First-principles data

CsKCaI₄ (I4mm) | r²SCAN shifted to the HSE06 gap + SOC | long-wavelength refractive index: 1.77 | optical permittivity ε_opt: 3.13 | index of refraction at 589 nm: 1.81 | long-wavelength refractive-index anisotropy: 0.009 | 589 nm birefringence: 0.009 | Abbe coefficient: 24
Ti₂Ru₃As₂ (R3m) | r²SCAN | titanium 3d occupation number per atom: 2.8 | centroid of the occupied Ti 3d PDOS (E_VBM = 0): -2.51 eV | ruthenium 4d occupation number per atom: 7.4 | centroid of the occupied Ru 4d PDOS (E_VBM = 0): -2.91 eV | arsenic 4s occupation number per atom: 1.5 | centroid of the occupied As 4s PDOS (E_VBM = 0): -12.58 eV
Ir4CuAl5 (P4/mmm) | r²SCAN | real part of the dielectric function at 633 nm: -2.7 | imaginary relative permittivity (2nk) at 633 nm: 18
ordered Mg₀.₅Cd₀.₅GeAs₂ (I4̄) | r²SCAN+rVV10 | bulk-to-shear modulus ratio: 2.10 | longitudinal speed of sound: 4.57 km s⁻¹ | transverse speed of sound: 2.47 km s⁻¹ | mean sound velocity vm: 2.75 km s⁻¹ | θD: 282 K | amorphous limit of the lattice thermal conductivity: 0.62 W/(m K)
C₁₆H₂₂N₁₀O₁₀ (P1̄) | r²SCAN + SOC | hole-band spin splitting: 0.00 meV | k-linear spin-splitting coefficient of the valence band: 0.00 eV Å | spin splitting of the conduction band: 0.00 meV | CB spin-splitting coefficient α: 0.00 eV Å
CdSn₄(PO₄)₆ (R3̄) | r²SCAN | atomic volume: 13.2 Å³ per atom
Co₄Al₁₃ (C2/m) | r²SCAN | R at λ = 450 nm: 51 % | R at λ = 550 nm: 52 % | R at λ = 633 nm: 51 % | R at λ = 650 nm: 50 %
Ba2Y2Mn4O11 (Cmmm) | r²SCAN+U | VB1–VB2 splitting in the spin channel of the VBM: 0.00 eV